DFT results

When RhCu3Pd2 [P4/mmm] is calculated with DFT-r2SCAN, the net moment is 0.17 μB per atom. When AgAu$_{3}$Ge [C2/c] (lattice fixed to that of AgAu$_{3}$Sn) is calculated with DFT-PBEsol, the mean distance to the nearest neighbour is 2.879 Å and the mean distance from the Ge site to its 12 nearest neighbours is 2.946 Å. When Ga$_{3}$LaNi [I4mm] is calculated with DFT-r2SCAN, the lattice constant a is 4.275 Å, the lattice constant c is 10.23 Å, the density is 7.228 g/cm³, the mean distance to the nearest neighbour is 2.537 Å, the shortest distance from Ga to its first shell of neighbours is 2.362 Å and the longest distance from Ga to its first shell of neighbours is 2.401 Å. When ZrAu3 [Pmmn] (+1.5% biaxial strain in the (010) plane) is calculated with MACE-MPA-0 (machine-learned potential), the energy relative to the unstrained cell is 4.432 meV/atom and the mean in-plane stress, positive in tension is 2.582 GPa. When In5P3As2 [C2] is calculated with PET-MAD-S 1.6 (machine-learned potential) (remark: without LO-TO splitting), the top optical phonon is 322 cm⁻¹. When AuCl$_{6}$Cu [R$\bar{3}$] is calculated with DFT-HSE06 (remark: doubtful), the calculated smallest direct gap is 0.724 eV. When Rb2MnBr4 [Fmmm] is calculated with revTPSS, the net moment is 0.00 μB per atom. When CaNi$_{2}$Sb$_{2}$ [I4/mmm] is calculated with DFT-HSE06, the density of states within about 0.2 eV of the Fermi level is 0.327 states/eV per atom. We ran rVV10 on NbS$_{4}$Sn [P2/m] (lattice fixed to that of NbPtS$_{4}$) and found that its density of states within about 0.2 eV of the Fermi level is 0.482 states/eV per atom. We ran rev-vdW-DF2 on NbMo2S3Se3 [Cm] and found that its calculated band gap is 0.00 eV. When Ga$_{2}$NiP$_{3}$ [Cm] is calculated with DFT (LDA), the density of states within about 0.4 eV of the Fermi level is 0.496 states/eV per atom. We ran rMS-RPBEl on Sr2DyBiO6 [Fm-3m] (at 4 GPa) and found that its density of states within about 0.2 eV of the Fermi level is 0.343 states/eV per atom, its spin polarisation near the Fermi level is -99.16 % and its largest spin moment on one atom is 4.851 μB. We ran BEEF-vdW on HfFeAl5 [P4/mmm] (at 2.5 GPa) and found that its volume is 15.8 Å³ per atom. When PbMgSnS3 [P3m1] is calculated with DFT-PBEsol (remark: doubtful: the gap is so narrow that the bands may be crossed or inverted), the calculated band gap is 0.03 eV. We ran r²SCAN+D3(BJ) on C$_{20}$H$_{14}$F$_{4}$O$_{4}$ [P$\bar{1}$] (external pressure of 2 GPa) and found that its longest distance from C to its first shell of neighbours is 1.490 Å and its change in volume is -11.32 %. When EuNiSn$_{3}$ [I4mm] (+1.6% biaxial strain parallel to (001)) is calculated with PET-OMat-S (machine-learned potential), the volume is 24.9 Å³ per atom. We ran DFT-HSE06 on As$_{2}$La$_{4}$SSe$_{2}$ [C2/m] (uniaxially strained by +1% along [010]) and found that its calculated band gap is 0.00 eV. We ran DFT-r2SCAN on AlCoRh [P3m1] (remark: doubtful) and found that its lowest optical phonon at the zone centre (negative if imaginary) is 74.16 cm⁻¹. When AuIrMo [P2$_{1}$/m] (lattice fixed to that of MoIrNi) is calculated with DFT-r2SCAN, the bulk modulus is 529 GPa. When Au$_{3}$Ga [Immm] is calculated with MACE-MPA-0 (machine-learned potential) (remark: doubtful: it relaxed to a cell whose proportions differ from the given one's by over 8%), the lowest optical phonon at the zone centre (negative if imaginary) is 40.35 cm⁻¹. We ran PBEsol+SOC on FeIr$_{3}$Pd$_{3}$Pt [Pmm2] (parallel magnetic moments) and found that its net moment is 0.41 μB per atom. When Re$_{2}$S$_{3}$Ta$_{2}$Te$_{5}$ [P3m1] is calculated with DFT-HSE06 (remark: doubtful), the largest spin moment on one atom is 0.910 μB. When BiCaO$_{6}$P [P312] is calculated with DFT-r2SCAN, the shear modulus (Hill average) is 57.04 GPa, the Young's modulus (Hill average) is 147.2 GPa, the elastic constant C11 is 272.2 GPa, the elastic constant C12 is 138.5 GPa and the elastic constant C13 is 53.35 GPa. We ran DFT (LDA) on CoMnSn$_{2}$ [P6/mmm] (magnetic ordering: UUD) and found that its net moment is 0.09 μB per atom. We ran BLYP on Co$_{2}$NiW [P4/mmm] (uniaxially strained by +2.4% along [001]) (remark: doubtful: the average over energy may be far from the value at the Fermi level itself, and can even change the other way) and found that its density of states within about 0.2 eV of the Fermi level is 0.549 states/eV per atom. When C$_{7}$H$_{5}$As [Pc] is calculated with HISS+SOC (remark: doubtful), the hole mass (harmonic mean over directions) is 1.473 m_e. We ran DFT-r2SCAN on Ir$_{2}$Ta [Cmmm] (uniaxially strained by -1.5% along [100]) and found that its density of states within about 0.2 eV of the Fermi level is 0.444 states/eV per atom, its energy relative to the unstrained cell is 3.847 meV/atom and its uniaxial stress, positive in tension is -5.102 GPa. When Mg2Hf2Sc [I4/mmm] is calculated with SevenNet-0 (machine-learned potential), the bulk modulus is 69 GPa. We ran DFT (LDA) on Cu6Ge [R-3m] (remark: doubtful: it includes the strain energy of another functional's geometry) and found that its energy of formation is 0.02 eV per atom. We ran DFT-r2SCAN on Al$_{2}$FeMn$_{3}$V$_{2}$ [Fmmm] (remark: doubtful) and found that its volume is 13.6 Å³ per atom. We ran DFT-PBEsol on CCrN$_{2}$Ti$_{2}$ [Fmm2] (external pressure of 4 GPa) and found that its volume is 9.1 Å³ per atom. We ran DFT-HSE06 on Ag$_{2}$GaInSe$_{4}$ [I$\bar{4}$] and found that its volume is 29.2 Å³ per atom.